Crystal  Space group  Case  Functional  Remark  Result
wurtzite-type ZnO with magnesium substituted on 50% of the cation sites  -  (0001) monodomain film, in-plane biaxial strain -1%, a single quasi-random Zn24Mg24O48 configuration  r²SCAN+rVV10  not checked against measurements  piezoelectric modulus e33 1.36 C/m²; piezoelectric modulus e31 -0.70 C/m²; piezoelectric modulus e15 -0.51 C/m²; thin-film piezoelectric stress constant e31,f (clamped) -1.41 C/m²
a-SiC:H with 42 at.% H (modeled as Si40C44H60)  -  reaction Si-H + H2O → Si-OH + H2 of one molecule with one Si-H bond, at one 1.48 Å bond picked as typical, with the attacked Si bonded to H at 1.48, C at 1.87, C at 1.89 and C at 1.90 Å, and the leaving H to 1 Si, at the transition state  r²SCAN+rVV10  the glass is a bond-switching model; other bonds change too  imaginary frequency (rest of the glass fixed) 334 1/cm; d(Si–H) between the attacked and leaving atoms 2.12 Å; d(Si–O) between the attacked atom and the O from the molecule 1.95 Å; distance between the attacking molecule's oxygen and the transferring hydrogen 1.00 Å; H–H distance between the leaving and transferred atoms 1.51 Å
rock salt-type GaN:Mg,Nb (33.3% Mg, 16.7% Nb, relative to all cations)  -  cell and ions relaxed to zero stress, single Ga24Mg16Nb8N48 SQS cell  r²SCAN+rVV10  -  average Bader charge of Ga 1.71 e; average Bader charge of Nb 2.45 e; average Bader charge of Mg 1.72 e; average Bader charge of N -1.84 e
reaction dmap* → CH3N(CH3)CH2CH(CH2)O* + H* on Al-terminated θ-CuAl2(001)  -  dmap: 1-dimethylamino-2-propoxide  rev-vdW-DF2  this method missed its lab check  reaction barrier measured from the adsorbed reactant 1.63 eV
Σ43 (761)[-111] symmetric tilt grain boundary in fcc Al  -  -  LAK + Landauer transport  the same calculation in r2SCAN missed its lab check  area-specific resistance 0.268 fΩ m²; mean probability of electron backscattering at the interface 26.5 %; area-normalised Landauer conductance, G/A 0.9870 ×10¹⁵ S/m²
amorphous InGaZnO4 of low density (5.24 g/cm³)  -  O atom (bonded to 1 In, 2 Ga and 1 Zn; 2.53 Å from the defect) at an O vacancy (charge 0; the missing O was bonded to 1 In, 1 Ga and 2 Zn; nearest metals Ga at 1.5 Å, In at 1.9 Å, Zn at 2.4 Å, Zn at 2.5 Å and Zn at 3.6 Å)  DFT (r2SCAN)  such values missed their lab check; a learned potential made the glass  ¹⁷O quadrupolar coupling constant C_Q -3.54 MHz; quadrupolar asymmetry parameter ηQ 0.67
an isolated pair of neutral Na and Ru atoms  -  lowest electronic state found, spin-unrestricted  scalar-relativistic r²SCAN  -  expectation value of S² at a separation of 0.2 Å 1.16; expectation value of S² at a separation of 0.25 Å 0.76; expectation value of S² at a separation of 0.3 Å 0.76; expectation value of S² at a separation of 0.35 Å 0.76; expectation value of S² at a separation of 0.4 Å 0.76; expectation value of S² at a separation of 0.45 Å 0.75
surface-hydroxylated α-Al2O3(0001) with bridge-bonded OH at an areal density of 15.3 nm⁻²  -  band of the O-H stretch of hydrogen-bonded OH bonded to two Al (the 3rd highest in wavenumber of 3 such; one mode per cell) at the reacting site after the step O-H* + SiMe3Cl → O-SiMe3* + HCl, cell area 1.4 nm²  r²SCAN+rVV10  not checked against measurements; the product may have lower forms  IR intensity per cell with the field normal to the surface 0.5 km/mol
amorphous-phase Ga2O3  -  O atom (bonded to 3 Ga; 3.07 Å from the defect) at interstitial H (charge +1; as a hydroxyl; nearest metals Ga at 2.5 Å, Ga at 2.6 Å, Ga at 2.6 Å, Ga at 3.2 Å and Ga at 3.3 Å)  HSE06 on r²SCAN geometries  such values missed their lab check; a learned potential made the glass  ¹⁷O quadrupolar coupling constant C_Q 5.34 MHz
3C-SiC  F-43m, cubic  phosphorus substitutional on silicon paired with an oxygen substitutional on carbon, lowest-energy configuration for each charge state  DD-r²SCAN  the pair may not be bound; not checked against measurements  relaxation volume in charge state +3 with the Fermi level at the valence band maximum -1.7 Å3; relaxation volume in charge state +3 with the Fermi level at the conduction band minimum -2.6 Å3; strain derivative of the defect formation energy, dE_f/dε, for biaxial tension in the (001) plane, q = +3, EF at the VBM 34 meV/%; rate of change of the formation energy with uniaxial-stress tensile strain along [110], q = +3, Fermi energy at the valence band edge, lowest value over orientations -27 meV/%; maximum strain derivative of the defect formation energy over orientations, uniaxial tension along [110], charge state +3, Fermi level at the VBM 62 meV/%
gaseous P(vinyl)3  -  name: trivinylphosphine  CCSD(T)//ωB97X-D3(BJ)  not checked against measurements  vertical ionization potential 8.36 eV; adiabatic ionization energy 7.67 eV
bare W(110)  -  inhibitor layer of methanethiol (bound by MeSH → CH3S* + ½ H2), 1.48 nm² cell  optB88-vdW//r²SCAN+rVV10  r2SCAN+rVV10 missed its lab check on layers' densities and losses; its electronic state is in doubt  differential adsorption reaction energy per molecule, 4.7 → 6.1 molecules/nm² (negative = exothermic) -1.91 eV; differential adsorption reaction energy per molecule, 6.1 → 6.7 molecules/nm² (negative = exothermic) -0.97 eV; differential adsorption reaction energy per molecule, 6.7 → 7.4 molecules/nm² (negative = exothermic) -1.27 eV; differential adsorption reaction energy per molecule, 7.4 → 8.1 molecules/nm² (negative = exothermic) -0.49 eV; differential adsorption reaction energy per molecule, 8.1 → 8.8 molecules/nm² (negative = exothermic) 0.17 eV
dissociation of adsorbed CH3CH2CHC into adsorbed CH3CHCHC and H on Ru(10-11)  -  -  harmonic transition-state theory on optB88-vdW//rev-vdW-DF2  the same calculation in rev-vdW-DF2 missed its lab check on barriers  base-10 logarithm of the forward reaction rate constant in s⁻¹ at 200 °C 10.5; base-10 logarithm of the forward reaction rate constant in s⁻¹ at 300 °C 10.9; base-10 logarithm of the forward reaction rate constant in s⁻¹ at 400 °C 11.2; log10 of the reverse reaction rate per site in s⁻¹ at unit coverages and 300 °C 6.6
clean Rh(111)  -  N atom (bonded to 2 C and Hf, and to Rh of the surface; one of 3 alike) of intact adsorbed Hf(NMe2)4, surface coverage 1.01 nm⁻²  r²SCAN+rVV10  -  min. N-C bond distance 1.46 Å; longest N–C bond length 1.47 Å; bonded N–Hf distance 2.14 Å; N–Rh(surf) bond length 2.17 Å; z coordinate relative to the highest non-hydrogen atom of the slab without adsorbate 2.3 Å
the aqueous conversion of [Si(C2H3NO2)(OH)3]⁻ (trigonal bipyramidal, singlet, ligand bound by 1 O on N and 1 carbonyl O) to [Si(C2H4NO2)(OH)4]⁻ (trigonal bipyramidal, singlet, ligand bound by 1 O on N, protonated at amide N)  -  balanced by liquid water; ligand, in any protonation state: acetohydroxamate  ωB97M-V/SMD//B3LYP-D4 with no outer waters  not checked against measurements  standard ΔG at 25 °C 21.8 kJ/mol
gas-phase dissociation SnMe3F → SnMe2F + CH3  -  -  r²SCAN-D4//ωB97X-D3(BJ)  not checked against measurements  bond dissociation energy at 0 K 2.67 eV